Calculated properties

r²SCAN+SOC predicts that orthorhombic Pt3Ag2La (space group Cmmm, orthorhombic) has a formation enthalpy of -0.56 eV per atom. GGA-PBEsol predicts that orthorhombic PdK2S2 (space group Cmc2_1, orthorhombic) has a formation enthalpy of -0.94 eV per atom. GGA-PBEsol predicts that LiScAgAl (space group F-43m) has a formation enthalpy of -0.37 eV per atom. r²SCAN+rVV10 gives hexagonal Zr3O (space group P6_322, hexagonal) a formation enthalpy of -1.56 eV per atom. DFT-LDA predicts that hexagonal ZnSc3N (space group P6_3/m, hexagonal) (remark: doubtful: it includes the strain energy of another functional's geometry) has a formation enthalpy of -1.07 eV per atom. PET-OMAD-S (machine-learned potential) gives cubic Cu2ScMg (space group Fm-3m, cubic) a formation enthalpy of -0.21 eV per atom. GGA-PBEsol gives GaAl3NAs3 (space group P3m1) a formation enthalpy of -0.36 eV per atom. r²SCAN+SOC gives cubic Sn8PtHg3 (space group Pm-3m, cubic) a formation enthalpy of 0.07 eV per atom. MS2 gives cubic Sn2Ni (space group Fm-3m, cubic) (remark: doubtful: it includes the strain energy of another functional's geometry) a formation enthalpy of -0.26 eV per atom. PET-MAD-S 1.6+D3(BJ) (machine-learned potential) gives triclinic SiGeTe2I2 (space group P-1, triclinic) a formation enthalpy of -0.32 eV per atom. OFR2 gives orthorhombic Co4Y2SiGeAs2 (space group Amm2, orthorhombic) (remark: doubtful: it includes the strain energy of another functional's geometry) a formation enthalpy of -0.76 eV per atom. GGA-PBEsol gives cubic GaNi4Sc (space group F-43m, cubic) a formation enthalpy of -0.47 eV per atom. GGA-PBEsol predicts that monoclinic ScInGe2O7 (space group C2, monoclinic) has a formation enthalpy of -2.14 eV per atom. GGA-PBEsol gives monoclinic Au6Fr2Se3S (space group Cm, monoclinic) a formation enthalpy of -0.39 eV per atom. HSE predicts that orthorhombic CoFe (space group Amm2, orthorhombic) (remark: doubtful: it relaxed to a cell whose proportions differ from the given one's by over 8%) has a formation enthalpy of -0.10 eV per atom. r²SCAN predicts that rhombohedral GaPd2Ba (space group R-3m, rhombohedral) has a formation enthalpy of -0.72 eV per atom. r²SCAN predicts that hexagonal Sn2InNi3 (space group P6/mmm, hexagonal) has a formation enthalpy of -0.24 eV per atom. SevenNet-0 (machine-learned potential) predicts that tetragonal InLa5 (space group P4/mmm, tetragonal) (remark: doubtful: it relaxed to a cell whose proportions differ from the given one's by over 8%) has a formation enthalpy of -0.17 eV per atom. HSE predicts that monoclinic Zn4PbS3Se2 (space group C2/m, monoclinic) (remark: doubtful: it includes the strain energy of another functional's geometry) has a formation enthalpy of -0.58 eV per atom. PET-MAD-S 1.6 (machine-learned potential) predicts that Sc5Rh (space group C2/m) has a formation enthalpy of -0.35 eV per atom. DFT-LDA predicts that tetragonal HgPdZr4 (space group P4/mmm, tetragonal) has a formation enthalpy of -0.49 eV per atom. PBEsol+D3(BJ) predicts that tetragonal Ga2AgLiSe4 (space group I-4, tetragonal) (remark: doubtful: it includes the strain energy of another functional's geometry) has a formation enthalpy of -0.59 eV per atom. GGA-PBEsol gives Sc4P3N (space group Pm-3m) a formation enthalpy of -1.42 eV per atom. OFR2 gives hexagonal Zn4CuHf (space group P6/mmm, hexagonal) (remark: doubtful: it includes the strain energy of another functional's geometry) a formation enthalpy of -0.14 eV per atom. r²SCAN gives rhombohedral PbFeF6 (space group R-3, rhombohedral) a formation enthalpy of -2.38 eV per atom. optB88-vdW gives tetragonal Al2AgCuTe4 (space group I-4, tetragonal) a formation enthalpy of -0.33 eV per atom. PET-OMat-S (machine-learned potential) predicts that WAg2Cu (space group I4/mmm) has a formation enthalpy of 0.79 eV per atom. GGA-PBEsol gives rhombohedral CdCN2 (cadmium carbodiimide) (space group R-3m, rhombohedral) a formation enthalpy of 1.75 eV per atom. MS-PBEl gives hexagonal AlB2 (aluminium diboride) (space group P6/mmm, hexagonal) a formation enthalpy of -0.05 eV per atom. Measurements on it find a formation enthalpy of -66.94 kJ/mol (298 K). SG4 predicts that MgNbPd6 (space group P4/mmm) has a formation enthalpy of -0.53 eV per atom. HSE predicts that orthorhombic AuPtIrMn (space group Pmmm, orthorhombic) (remark: not the ground state) has a formation enthalpy of -0.18 eV per atom. HSE predicts that monoclinic AlFrS2 (space group C2/c, monoclinic) has a formation enthalpy of -1.43 eV per atom.